Simulation summary

Compound & Space group & System & Method & Softest optical mode frequency at q = 0 (negative if unstable) [cm⁻¹] \\
\hline
V$_5$Fe & #123 & lattice parameters set to Ta$_5$Fe values & MACE-MPA-0 (machine-learned potential) & 48.18 \\